Compound	Space group	System	Method	Total (electronic + ionic) dielectric constant
ordered Cs0.5Rb0.5Br	P-6m2, No. 187	1/1 SL	PBEsol	5.4
KAlTe2	I-42d, No. 122	-	PBEsol	11.0
FrAg3S2	C2/m, No. 12	-	PBEsol	7.4
ordered Al0.75Ga0.25O	P1, No. 1	-	r2SCAN	6.7
Li2LaO6I	R-3, No. 148	8 GPa	r2SCAN	13.7
Sr3Ca3GeO8	C2/m, No. 12	under biaxial strain of +3% in the (001) plane, other dimensions fixed	r2SCAN	20.9
Rb2MgH4	I4/mmm	-	PBEsol	7.6
Ba4MgSe5	R-3m, No. 166	-	PBEsol	16.2